amorphous Hf85Mg10La5 oxide
functional: r²SCAN+rVV10
remark: a learned potential made the glass
mass density ρ$_m$: 8.960 g/cm3
Young's modulus: 139 GPa
mean number of nearest neighbours around a cation: 6.36
mean nearest-neighbour bond distance: 2.125 Å
energy of formation from the elements: -3.68 eV per atom

a-Hf$_{0.58}$Sc$_{0.42}$O$_{1.79}$
functional: r²SCAN+rVV10
remark: a learned potential made the glass
mass density ρ$_m$: 7.382 g/cm3
Young's modulus: 142 GPa
mean number of nearest neighbours around a cation: 6.26
mean nearest-neighbour bond distance: 2.111 Å
energy of formation from the elements: -3.76 eV per atom

amorphous Sb27Si19Se54
functional: r²SCAN+rVV10
remark: a learned potential made the glass
mass density ρ$_m$: 4.280 g/cm3
Young's modulus: 15.5 GPa
⟨CN⟩: 2.67
mean nearest-neighbour bond distance: 2.491 Å
energy of formation from the elements: -0.249 eV per atom

amorphous Ge70Zn30 oxide
functional: r²SCAN+rVV10
remark: a learned potential made the glass
mass density ρ$_m$: 4.448 g/cm3
Young's modulus: 63.6 GPa
mean number of nearest neighbours around a cation: 4.28
mean nearest-neighbour bond distance: 1.843 Å
energy of formation from the elements: -1.69 eV per atom

melt-quenched amorphous La0.55Zr0.45O1.72
functional: r²SCAN+rVV10
remark: a learned potential made the glass
mass density ρ$_m$: 5.939 g/cm3
Young's modulus: 107 GPa
mean number of nearest neighbours around a cation: 6.58
mean nearest-neighbour bond distance: 2.329 Å
energy of formation from the elements: -3.72 eV per atom

a-Al$_{0.54}$Si$_{0.21}$Zr$_{0.14}$Mg$_{0.11}$O$_{1.62}$
functional: r²SCAN+rVV10
remark: a learned potential made the glass
mass density ρ$_m$: 3.327 g/cm3
Young's modulus: 117 GPa
mean number of nearest neighbours around a cation: 4.73
mean nearest-neighbour bond distance: 1.864 Å
energy of formation from the elements: -3.18 eV per atom

amorphous La49Zr31Y11Si9 oxide
functional: r²SCAN+rVV10
remark: a learned potential made the glass
mass density ρ$_m$: 5.614 g/cm3
Young's modulus: 97.0 GPa
mean number of nearest neighbours around a cation: 6.39
mean nearest-neighbour bond distance: 2.308 Å
energy of formation from the elements: -3.68 eV per atom

amorphous Si51B34La15 oxide
functional: r²SCAN+rVV10
remark: a learned potential made the glass
mass density ρ$_m$: 2.961 g/cm3
Young's modulus: 58.3 GPa
mean number of nearest neighbours around a cation: 4.10
mean nearest-neighbour bond distance: 1.781 Å
energy of formation from the elements: -2.95 eV per atom

a-Ta$_{0.51}$Si$_{0.34}$Hf$_{0.15}$O$_{2.255}$
functional: r²SCAN+rVV10
remark: a learned potential made the glass
mass density ρ$_m$: 5.905 g/cm3
Young's modulus: 76.0 GPa
mean number of nearest neighbours around a cation: 4.94
mean nearest-neighbour bond distance: 1.869 Å
energy of formation from the elements: -3.07 eV per atom

a-Sn$_{0.78}$In$_{0.22}$O$_{1.89}$
functional: r²SCAN+rVV10
remark: a learned potential made the glass
mass density ρ$_m$: 6.495 g/cm3
Young's modulus: 116 GPa
mean number of nearest neighbours around a cation: 5.79
mean nearest-neighbour bond distance: 2.085 Å
energy of formation from the elements: -1.73 eV per atom

a-As$_{27}$Ge$_{18}$Se$_{34.9}$Si$_{13}$Te$_{7.1}$
functional: a learned potential
ρ$_{mass}$: 4.209 g/cm3
atomic density: 34.44 atoms/nm³
⟨r⟩: 2.899

amorphous Si44Y28Mg20Ti8 oxynitride with 36% N
functional: a learned potential
ρ$_{mass}$: 3.686 g/cm3
atomic density: 79.20 atoms/nm³
mean cation co-ordination number: 4.981

a-In$_{0.75}$Ga$_{0.25}$O$_{1.5}$
functional: r²SCAN+rVV10
remark: a learned potential made the glass
mass density ρ$_m$: 6.510 g/cm3
Young's modulus: 103 GPa
mean number of nearest neighbours around a cation: 5.36
mean nearest-neighbour bond distance: 2.106 Å
energy of formation from the elements: -1.82 eV per atom

a-Si$_{0.63}$Al$_{0.25}$Ba$_{0.12}$O$_x$N$_y$ (N/(N+O) = 0.36)
functional: r²SCAN+rVV10
remark: a learned potential made the glass
mass density ρ$_m$: 3.213 g/cm3
Young's modulus: 113 GPa
mean number of nearest neighbours around a cation: 4.48
mean nearest-neighbour bond distance: 1.963 Å
energy of formation from the elements: -2.35 eV per atom

a-Ge$_{16}$S$_{84}$
functional: a learned potential
ρ$_{mass}$: 2.236 g/cm3
atomic density: 34.92 atoms/nm³
⟨r⟩: 2.322

a-Zr$_{0.67}$Hf$_{0.25}$Si$_{0.08}$O$_2$
functional: r²SCAN+rVV10
remark: a learned potential made the glass
mass density ρ$_m$: 6.363 g/cm3
Young's modulus: 141 GPa
mean number of nearest neighbours around a cation: 6.38
mean nearest-neighbour bond distance: 2.101 Å
energy of formation from the elements: -3.62 eV per atom

a-Ge$_9$Sb$_5$Te$_{86}$
functional: r²SCAN+rVV10
remark: a learned potential made the glass
mass density ρ$_m$: 5.671 g/cm3
Young's modulus: 20.7 GPa
⟨CN⟩: 2.42
mean nearest-neighbour bond distance: 2.792 Å
energy of formation from the elements: 0.0863 eV per atom

a-Zn$_{0.74}$Al$_{0.26}$O$_{1.13}$
functional: r²SCAN+rVV10
remark: a learned potential made the glass
mass density ρ$_m$: 4.787 g/cm3
Young's modulus: 96.2 GPa
mean number of nearest neighbours around a cation: 4.14
mean nearest-neighbour bond distance: 1.931 Å
energy of formation from the elements: -2.04 eV per atom

a-Si$_{0.75}$B$_{0.25}$O$_{1.875}$
functional: r²SCAN+rVV10
remark: a learned potential made the glass
mass density ρ$_m$: 2.145 g/cm3
Young's modulus: 52.9 GPa
mean number of nearest neighbours around a cation: 3.75
mean nearest-neighbour bond distance: 1.570 Å
energy of formation from the elements: -2.86 eV per atom

a-Si$_{0.69}$La$_{0.25}$Zn$_{0.06}$O$_{1.815}$
functional: r²SCAN+rVV10
remark: a learned potential made the glass
mass density ρ$_m$: 3.607 g/cm3
Young's modulus: 64.9 GPa
mean number of nearest neighbours around a cation: 4.74
mean nearest-neighbour bond distance: 1.982 Å
energy of formation from the elements: -3.12 eV per atom

a-Ti$_{0.52}$Nb$_{0.48}$O$_{2.24}$
functional: r²SCAN+rVV10
remark: a learned potential made the glass
mass density ρ$_m$: 4.319 g/cm3
Young's modulus: 98.5 GPa
mean number of nearest neighbours around a cation: 5.71
mean nearest-neighbour bond distance: 1.958 Å
energy of formation from the elements: -3.05 eV per atom

a-As$_{18}$Ge$_{50}$Se$_{32}$
functional: r²SCAN+rVV10
remark: a learned potential made the glass
mass density ρ$_m$: 4.918 g/cm3
Young's modulus: 40.6 GPa
⟨CN⟩: 3.19
mean nearest-neighbour bond distance: 2.476 Å
energy of formation from the elements: -0.0246 eV per atom

Co$_{15}$Si$_{25}$Zr$_{60}$ metallic glass
functional: r2SCAN meta-GGA
remark: a learned potential made the glass
mass density ρ$_m$: 6.276 g/cm3
⟨CN⟩: 11.9
mean nearest-neighbour bond distance: 2.980 Å
energy of formation from the elements: -0.438 eV per atom

B$_{18}$Co$_{56}$Fe$_8$P$_{18}$ metallic glass
functional: r2SCAN meta-GGA
remark: a learned potential made the glass
mass density ρ$_m$: 7.471 g/cm3
⟨CN⟩: 11.2
mean nearest-neighbour bond distance: 2.382 Å
energy of formation from the elements: -0.138 eV per atom